Formula & Space group & Case & Method & Remark & Result \\
\hline
monoclinic Ge8 Si5 Sn3 & Pm, #6 & gallium-for-silicon substitution ($\mathrm{Ga_{Si}}$) (site 3 of 5), 1 in 10 & PBEsol & - & substitutional energy -0.19 eV \\
tetragonal As2 Ga4 In1 P3 & I$\bar{4}$m2, #119 & neutral vacancy on the phosphorus sublattice ($\mathrm{V_{P}}$) (site 2 of 2), 30-atom cell, from the pure elements & r2SCAN+rVV10 & - & defect formation energy 3.98 eV \\
cubic Al1 Co2 Ga1 & Fm$\bar{3}$m, #225 & - & PBEsol & - & average volume per atom 11.3 Å³/atom \\
trigonal In1 S1 Sb1 Se2 & P3m1, #156 & nanosheet, 1 layer & LDA & doubtful & IP 5.33 eV \\
trigonal Ag1 Cl6 Co1 Rb2 & P$\bar{3}$m1, #164 & - & WC & - & formation energy per atom -1.31 eV atom⁻¹ \\
rhombohedral Sb1 Si1 Te3 & R$\bar{3}$, #148 & nanosheet, 2 layers & LDA & - & IP 5.03 eV \\
HfTa6Mo2 & C2/m & (001) surface, 9.4 Å film & SCAN+rVV10 & - & work function φ 3.84 eV \\
rhombohedral Ni1 O6 Pt1 Sr2 & R$\bar{3}$, #148 & (11$\bar{2}$0)-oriented surface, 5.6 Å film & LDA & - & IP 4.96 eV \\
cubic Co1 Ga1 Ni1 Sc1 & F$\bar{4}$3m, #216 & neutral antisite scandium on the gallium sublattice ($\mathrm{Sc_{Ga}}$), 32-atom cell & HSE06 & - & mean density of states in a window of roughly ±0.4 eV centred on E$_F$ 0.257 states/eV per atom; spin polarisation of the electronic states near the Fermi level 52.32 %; total magnetic moment per cell 8.039 μ_B; largest atomic spin magnetic moment 1.527 μ_B \\
monoclinic Se10 Sn3 Zr2 & C2/m, #12 & neutral hydrogen interstitial defect ($\mathrm{H_{i}}$), 30-atom cell & rVV10 & doubtful: it relaxed to a cell whose proportions differ from the given one's by over 8% & calculated ε(lowest unoccupied) − ε(highest occupied) 0.000 eV \\
hexagonal Au1 Cl2 K1 & P6$_3$/mmc, #194 & (11$\bar{2}$0)-oriented surface, 9.9 Å film & PBEsol & - & electron affinity (EA) 2.58 eV \\
monoclinic As1 Ga4 N1 P2 & Cm, #8 & silicon-for-phosphorus substitution ($\mathrm{Si_{P}}$) (site 2 of 4), 1 in 12 & r2SCAN+SOC & doubtful: it includes the strain energy of another functional's geometry & substitutional energy 1.89 eV \\
monoclinic Au1 Ba8 In2 & C2/m, #12 & (001)-oriented surface, 22.7 Å film & PET-OMAD-S (machine-learned potential) & - & specific surface energy 0.35 J/m^2 \\
triclinic Co2 Cu6 Pd3 Pt5 & P1, #1 & - & PBEsol & - & formation energy per atom -0.03 eV atom⁻¹ \\
triclinic Mo1 Nb3 Ta1 & P$\bar{1}$, #2 & (100)-oriented surface, 10.3 Å film & HISS+SOC & - & work function φ 3.83 eV \\
tetragonal Au1 Ba1 In2 Si1 & I4mm, #107 & - & r2SCAN & - & mean density of states in a window of roughly ±0.4 eV centred on E$_F$ 0.335 states/eV per atom \\
Co1 Ni4 Pt2 & - & film, in (100) orientation,, about 8 Å thick (on the ordered crystal's own axes), with Fe for the outermost Pt & r2SCAN & - & net magnetization 1.21 μ_B/atom \\
rhombohedral Al3 As2 In1 P2 & R3m, #160 & tellurium-for-phosphorus substitution ($\mathrm{Te_{P}}$) (next to 1 Al and 3 In), 1 in 8 & r2SCAN & - & lattice parameter a 4.038 angstrom; c-axis length 39.73 angstrom; average bond length at the dopant site (4 nearest neighbors) 2.765 angstrom; atomic volume change ΔΩ/Ω$_0$ 1.799 % \\
monoclinic Mn2 O8 Sn3 & C2/m, #12 & - & r2SCAN+rVV10 & - & largest atomic spin magnetic moment 4.288 μ_B \\
trigonal S2 Se1 Zn3 & P31m, #157 & antimony-for-zinc substitution ($\mathrm{Sb_{Zn}}$) (next to 4 S), 5.56% Sb & HSE06 & - & calculated largest gap near E$_F$ 1.702 eV; calculated ε(lowest unoccupied) − ε(highest occupied) 0.000 eV; total magnetic moment per cell 1 μ_B; largest atomic spin magnetic moment 0.461 μ_B \\
tetragonal O4 Rb2 U1 & I4/mmm, #139 & neutral rubidium self-interstitial ($\mathrm{Rb_{i}}$), 35-atom cell & PBEsol & - & total magnetic moment per cell 1 μ_B; largest atomic spin magnetic moment 0.226 μ_B \\
monoclinic Br6 Ge2 Pb1 & C2/m, #12 & nanosheet, 1 layer & HSE06 & doubtful: it includes the strain energy of another functional's geometry & formation energy per atom -0.74 eV atom⁻¹ \\
MgFe2 & P63/mmc & (10-10) surface, 4.1 Å film & r2SCAN+rVV10 & - & specific surface energy 1.61 J/m^2 \\
tetragonal In5 Pd1 Zr1 & P4/mmm, #123 & nickel-for-palladium substitution ($\mathrm{Ni_{Pd}}$), 25% Ni & PBEsol & - & mean density of states in a window of roughly ±0.4 eV centred on E$_F$ 0.484 states/eV per atom \\
ZrTi3Mn2 & P4/mmm & - & HSE06 & - & calculated energy gap 0.00 eV \\
tetragonal Hf1 N3 Y2 & I4/mmm, #139 & - & r2SCAN & - & average volume per atom 13.5 Å³/atom \\
monoclinic C1 N6 Zr7 & C2/m, #12 & neutral vacancy on the zirconium sublattice ($\mathrm{V_{Zr}}$) (site 3 of 4), 42-atom cell, from the pure elements & GAM & doubtful: it includes the strain energy of another functional's geometry & defect formation energy 2.14 eV \\
tetragonal Ag1 Bi1 S1 Te1 & P4/nmm, #129 & - & r2SCAN & - & lattice parameter a 4.614 angstrom; c-axis length 9.715 angstrom \\
monoclinic Cl4 Mg1 Tl2 & C2/m, #12 & - & PBEsol & - & aggregate shear-wave velocity V$_S$ 1.417 km/s; Debye temperature from elastic constants 158.5 K \\
InGaPSb & P3m1 & (11-20) surface, 4.2 Å film & PBEsol & - & mean distance to the closest neighbouring atom 2.431 angstrom; vertical distance between the film's topmost and bottommost nuclei 3.216 angstrom; min. internuclear distance 2.296 angstrom \\
OsRh4 & C2/m & - & r2SCAN & - & mean density of states in a window of roughly ±0.4 eV centred on E$_F$ 1.141 states/eV per atom; G$_H$ 180.6 GPa; Hill-averaged Young's modulus 452.9 GPa; Poisson's ratio (Hill) 0.254; v$_L$ (polycrystal) 6.146 km/s; aggregate shear-wave velocity V$_S$ 3.529 km/s \\
Ta2Pd9Zn & P4/mmm & Ti substituting for Ta, 1 in 8 & HSE06 & doubtful & mean density of states in a window of roughly ±0.4 eV centred on E$_F$ 0.123 states/eV per atom \\